According to transition-state theory on r2SCAN-D4//PBE0-D3(BJ), the gas-phase reaction SiMe3(NMe2) + H2O → SiMe2(NMe2)(OH) + CH4 (remark: not checked against measurements; the barrier from the reactants' complex may be much higher) has a log10 of the pseudo-first-order rate coefficient (s⁻¹) at 200 °C under 100 Pa of the co-reactant of -17.0, a log10 of the pseudo-first-order rate coefficient (s⁻¹) at 300 °C under 100 Pa of the co-reactant of -13.8 and a log10 of the pseudo-first-order rate coefficient (s⁻¹) at 400 °C under 100 Pa of the co-reactant of -11.4. According to RPBE-D3//r2SCAN+rVV10, Hf(OEt)4 adsorbed on amorphous SiO2 with 4.1 OH per nm² (coverage 0.34 per nm², reacted: split into HfC6H15O3 (on O) and C2H5O (on Si), 1 Hf-O bond opened) (remark: the same calculation in r2SCAN+rVV10 missed its lab check; one small patch, and a learned potential made the glass; counts from the monomer, though the vapour can be largely dimers; the surface is metastable, as it has a lower form; other products may be lower) has an adsorption energy of the reacted state relative to the gas-phase molecule (negative if exothermic) of -1.58 eV. According to DFT (r2SCAN), the intrinsic-type stacking fault on the (111) plane of cubic AlSb (F$\bar{4}$3m) (at an electron carrier density n$_e$ of 2×10^20 cm^-3) (remark: not checked against measurements) has a fault energy per unit area of 28.0 mJ/m². At the DFT (r2SCAN) level, fluorine interstitial at the Σ5 (310)[001] symmetric tilt GB in IrAl (CsCl structure type) (solute coverage of one atom per 0.85 nm²) (remark: not checked against measurements) shows a segregation energy at the most stable site, relative to an interstitial site in bulk IrAl (negative = favourable) of -4.06 eV. According to RPBE, the point defect Rh$_{\mathrm{Ti}}$ in C54-Si$_2$Ti (remark: not checked against measurements) has a lowest principal elastic dipole moment (positive sign: defect expands the lattice) of -5.0 eV, an intermediate principal elastic dipole component (sign convention: positive = expansive) of -3.5 eV and an elastic dipole tensor, max. principal value (> 0 for expansion) of -1.6 eV. At the PBE0-D3(BJ)//ωB97X-D3(BJ) level, gaseous SnMe3(OCH2CF3) (name: trimethyl(2,2,2-trifluoroethoxo)tin) (remark: not checked against measurements) shows a vertical ionization energy of 9.26 eV and an adiabatic ionization energy of 8.75 eV. At the HSE06 ΔSCF on r2SCAN geometries level, a metal with a share of the trapped electrons at an O vacancy holding one H (charge -1; with two electrons trapped on metals) in amorphous GaZnO_x (Ga/Zn = 5/1) (remark: not checked against measurements; a learned potential made the glass; most sites are probably less stable than at charge +1) shows a 1σ spread of the Ga 2p core-level binding-energy shift over 12 sites where that atom is Ga of 0.18 eV. According to PBEsol ΔSCF on r2SCAN geometries, the (O$_{\mathrm{i}}$ + Al$_{\mathrm{Ga}}$) complex in monoclinic GaInO$_4$Zn (P2/m) (Ga and Zn ordered in rows, charge -2, atom: Ga with 5 O at 1.87 to 1.97 Å, 1.9 Å from the defect) (remark: such values missed their lab check, which had only other elements) has a Ga 2p core-level shift (CLS) referenced to the ideal bulk crystal of -1.01 eV. At the r2SCAN + Boltzmann transport with a constant mean free path level, rhombohedral BaLi$_2$Mg$_2$Si$_2$ (R$\bar{3}$m) (crystal structure from r2SCAN) (remark: not checked against measurements; its Fermi surface is small, so slight doping could change this greatly; it has a gap, or nearly one, in some functional, so may be no metal) shows an orbital MR (B ⊥ I, Bλ = 100 T nm, three-axis average) of 4.8 %, an orbital MR (B ⊥ I, Bλ = 1000 T nm, three-axis average) of 210 %, an orbital contribution to the longitudinal magnetoresistance at Bλ = 100 T nm, averaged over x, y and z of 1.7 % and an orbital contribution to the longitudinal magnetoresistance at Bλ = 1000 T nm, averaged over x, y and z of 29 %. At the scalar-relativistic Hartree-Fock level, a two-atom system of uncharged Be and Cs in free space (lowest-energy electronic solution found, vs. two non-interacting atoms) (remark: not checked against measurements) shows an interaction energy ΔE$_{int}$ at 1.5 Å of 11.72 eV, an interaction energy ΔE$_{int}$ at 1.6 Å of 8.621 eV, an interaction energy ΔE$_{int}$ at 1.8 Å of 5.044 eV, an interaction energy ΔE$_{int}$ at 2 Å of 3.318 eV, an interaction energy ΔE$_{int}$ at 2.2 Å of 2.410 eV and an interaction energy ΔE$_{int}$ at 2.4 Å of 1.836 eV. According to HSE06 ΔSCF, an O atom (bonded to 1 Si at 1.57 Å and 1 Al at 1.71 Å with an angle of 153°; 0.4 Å into the amorphous Al2O3 from the SiO2/Al2O3 interface nearest the channel's upper face) in a stack of Al$_2$O$_3$/SiO$_2$ (IL)/Si(001) (remark: atoms' shifts narrowly missed their lab check; one small model of the interface; includes this model's interface dipole) has an O 1s XPS chemical shift referenced to the mean line in the interior of the amorphous SiO$_2$ above the channel of -0.45 eV. At the optB88-vdW//rev-vdW-DF2 level, Al(N(CH3)2)Cl2 adsorbed on Al/Ni-terminated NiAl(110) (remark: the same calculation in rev-vdW-DF2 missed its lab check) shows a surface binding energy of the adsorbate, E$_b$ (negative if bound) of -2.26 eV and a formation energy referenced to solid Al and gas-phase CH$_4$, NH$_3$, HCl and H$_2$ of -3.10 eV.